Q: What does r2SCAN+rVV10 with HSE06 band edges give for P21/m Bi2In4S9(100) on Pm-3m LaAlO3(110)?
A: The VBO (Bi$_{2}$In$_{4}$S$_{9}$ − LaAlO$_{3}$) is 1.23 eV and the CBO (Bi$_{2}$In$_{4}$S$_{9}$ − LaAlO$_{3}$) is -1.33 eV.

Q: What does HSE06 with r2SCAN's spin-orbit shift give for a bilayer with HfSSe on top of MoTeSe?
A: The theoretical E$_{g}$(MoTeSe) is 1.59 eV and the theoretical E$_{g}$(HfSSe) is 1.41 eV.

Task: estimate the r2SCAN result for AlTi$_{4}$C$_{3}$ in P6$_{3}$/mmc, no. 194.
Answer: shear elastic modulus 150 GPa and modulus of elasticity 353 GPa

Q: What does r2SCAN+rVV10 give for I4/mmm TaNi2(110) on Fm-3m ScB12(111)?
A: The ideal work of separation (W$_{sep}$) is 5.71 J/m², the shortest nearest-neighbor distance across the interface is 2.05 Å and the work function of TaNi$_{2}$ minus that of ScB$_{12}$ is -1.19 eV.

Task: estimate the r2SCAN+rVV10 with HSE06 band edges result for P21/c NdS2(100) on P-4m2 InGaP2(001) [zincblende (100)] (remark: 4f levels left out).
Answer: VBO (NdS$_{2}$ − InGaP$_{2}$) -0.844 eV and CBO (NdS$_{2}$ − InGaP$_{2}$) -1.61 eV

Q: What does r2SCAN+rVV10 give for Cc Ga2Se3(010) on Fd-3m La2Hf2O7(110)?
A: The ideal work of separation (W$_{sep}$) is 0.759 J/m², the shortest nearest-neighbor distance across the interface is 1.84 Å and the interfacial dipole shift is 1.21 eV.

Q: What does r2SCAN give for Ga$_{2}$ZrMg in P4/mmm, no. 123?
A: The ρ$_{calc}$ is 5.93 g/cc, the E$_{compound}$ − E$_{competing}$ phases is 8 meV/atom, the E$_{coh}$ is 3.75 eV atom⁻¹ and the density of states at the Fermi level is 0.27 per eV per atom.

Task: estimate the HSE06 with spin–orbit coupling result for an AlAsSb (Sb fraction 0.9375)/InPSb (Sb fraction 0.6875) heterostructure, (001) orientation, at the in-plane lattice constant of Al$_{0.0625}$Ga$_{0.9375}$Sb.
Answer: VBO (AlAs$_{0.0625}$Sb$_{0.9375}$ − InP$_{0.3125}$Sb$_{0.6875}$) -0.428 eV and theoretical E$_{g}$(AlAs$_{0.0625}$Sb$_{0.9375}$) 1.51 eV

Task: estimate the r2SCAN+rVV10 with HSE06 band edges result for tetragonal Ba$_{4}$Sb$_{2}$O(001) grown on NaCl-type LiI(100).
Answer: VBO (Ba$_{4}$Sb$_{2}$O − LiI) 2.17 eV and CBO (Ba$_{4}$Sb$_{2}$O − LiI) -1.83 eV

Q: What does r2SCAN+rVV10 give for the hexagonal Hf(10$\bar{1}$0)/hexagonal GaN(10$\bar{1}$0) interface?
A: The shortest nearest-neighbor distance across the interface is 2.01 Å and the interfacial dipole shift is -0.406 eV.

Q: What does r2SCAN+rVV10 give for the face-centered cubic Al(111)/hexagonal TaSi$_{2}$(10$\bar{1}$0) interface, coincidence cell 2?
A: The ideal work of separation (W$_{sep}$) is 2.73 J/m², the shortest nearest-neighbor distance across the interface is 2.50 Å and the work function of Al minus that of TaSi$_{2}$ is 0.218 eV.

Q: What does r2SCAN+rVV10 with HSE06 band edges give for orthorhombic Ba$_{2}$ZnAs$_{2}$(110) grown on rhombohedral NaHF$_{2}$(01$\bar{1}$2)?
A: The VBO (Ba$_{2}$ZnAs$_{2}$ − NaHF$_{2}$) is 7.34 eV and the CBO (Ba$_{2}$ZnAs$_{2}$ − NaHF$_{2}$) is -0.955 eV.

Q: What does r2SCAN+rVV10 give for the 4H-CdBr$_{2}$(0001) [4H polytype]/rhombohedral CuInO$_{2}$(01$\bar{1}$2) interface?
A: The ideal work of separation (W$_{sep}$) is 0.344 J/m², the shortest nearest-neighbor distance across the interface is 3.10 Å and the interfacial dipole shift is -0.432 eV.

Q: What does r2SCAN give for the interface between V$_{3}$Si and Si(111)?
A: The interfacial energy per unit area (γ$_{int}$) is 0.815 J/m².

Q: What does r2SCAN+rVV10 give for a Cu(111)/orthorhombic perovskite-structured NaTaO$_{3}$(120) stack (remark: this method failed a lab check: a work of adhesion's change between two substrates)?
A: The separation work is 0.540 J/m², the min(W$_{sep}$, 2γ_metal) is 0.541 J/m² and the θ$_{c}$ is 135 °.

Task: estimate the r2SCAN result for hexagonal ZrO in P-62m.
Answer: energy liberated by reaction with solid Al 0.71 eV per Al atom and mass of Al taken up in step 1 relative to initial sample mass 25.2 %

Task: estimate the r2SCAN+rVV10 result for Pca21 HfO2(210) on Ibam SiSe2(100).
Answer: ideal work of separation (W$_{sep}$) 0.272 J/m², shortest nearest-neighbor distance across the interface 2.79 Å and interfacial dipole shift 0.299 eV

Q: What does r2SCAN+rVV10 with HSE06 band edges give for a bilayer with PtSTe on top of PtTe$_{2}$ (remark: this method failed a lab check: barrier for holes)?
A: The VBO (PtTe$_{2}$ − PtSTe) is 0.507 eV.

Q: What does r2SCAN+rVV10 give for the body-centered cubic Na(100)/orthorhombic CrB(010) interface?
A: The shortest nearest-neighbor distance across the interface is 2.76 Å.

Task: estimate the r2SCAN+rVV10 with HSE06 band edges result for Fm-3m Cs2TeCl6(110) on Ia-3 Y2O3(110).
Answer: VBO (Cs$_{2}$TeCl$_{6}$ − Y$_{2}$O$_{3}$) -0.722 eV and CBO (Cs$_{2}$TeCl$_{6}$ − Y$_{2}$O$_{3}$) -3.21 eV

Task: estimate the r2SCAN result for AuPd$_{7}$As$_{2}$ in I4/mmm, no. 139.
Answer: work of adhesion to MgO(001) (r2SCAN) 0.93 J/m²

Task: estimate the r2SCAN+rVV10 result for the cubic SrTiO$_{3}$(110)/monoclinic Bi$_{2}$In$_{4}$S$_{9}$(001) interface.
Answer: ideal work of separation (W$_{sep}$) 1.02 J/m², shortest nearest-neighbor distance across the interface 2.16 Å and interfacial dipole shift -0.708 eV

Task: estimate the r2SCAN+rVV10 result for the cubic HfC(100)/hexagonal WSe$_{2}$(0001) interface (remark: this method failed a lab check: work of separation).
Answer: ideal work of separation (W$_{sep}$) 0.525 J/m²

Q: What does r2SCAN+rVV10 give for the body-centered cubic W(110)/cubic K$_{2}$O(110) interface, coincidence cell 2?
A: The shortest nearest-neighbor distance across the interface is 1.88 Å and the interfacial dipole shift is 4.91 eV.

Task: estimate the r2SCAN+rVV10 with HSE06 band edges result for P63/mmc MoS2(0001) on Pm-3m CsPbF3(110).
Answer: VBO (MoS$_{2}$ − CsPbF$_{3}$) -0.873 eV and CBO (MoS$_{2}$ − CsPbF$_{3}$) -2.19 eV

Q: What does r2SCAN+rVV10 with HSE06 band edges give for tetragonal ZnGeAs$_{2}$(101) grown on cubic InP(110)?
A: The VBO (ZnGeAs$_{2}$ − InP) is 0.498 eV and the CBO (ZnGeAs$_{2}$ − InP) is 0.137 eV.

Q: What does r2SCAN with HSE06 band edges give for Bi3Co on amorphous ZrO2 (remark: a learned potential made the glass; doubtful)?
A: The p-type Schottky barrier height is 3.49 eV.

Q: What does HSE06 give for SrGeS$_{3}$ in P2$_{1}$/c, no. 14?
A: The theoretical E$_{g}$ (direct) is 3.53 eV and the theoretical band gap including spin-orbit coupling is 3.30 eV.

Task: estimate the r2SCAN+rVV10 result for the cubic TiRu(111)/trigonal AgScSe$_{2}$(0001) interface, coincidence cell 2.
Answer: shortest nearest-neighbor distance across the interface 2.59 Å and interfacial dipole shift 1.20 eV

Q: What does HSE06 give for pyroxene-type GaBiO$_{3}$?
A: The electron Fermi-surface complexity factor calculated with the HSE06 hybrid functional is 1, the HSE06 electron effective mass along the lightest direction is 0.36 m0, the HSE06 electron effective mass along the heaviest direction is 0.43 m0, the minimum vertical separation between the two lowest conduction bands near the CBM (HSE06) is 1.45 eV, the assured electron complexity factor (HSE06) is 1 and the assured HSE06 electron DOS effective mass is 0.39 m0.

Task: estimate the r2SCAN+rVV10 result for the orthorhombic LaAsTe(001)/monoclinic MgGeO$_{3}$(110) interface.
Answer: ideal work of separation (W$_{sep}$) 0.729 J/m², shortest nearest-neighbor distance across the interface 2.42 Å and interfacial dipole shift 0.204 eV

Q: What does HSE06 with r2SCAN's spin-orbit shift give for a bilayer with HfS$_{2}$ on top of WS$_{2}$?
A: The theoretical E$_{g}$(WS$_{2}$) is 2.04 eV and the theoretical E$_{g}$(HfS$_{2}$) is 2.01 eV.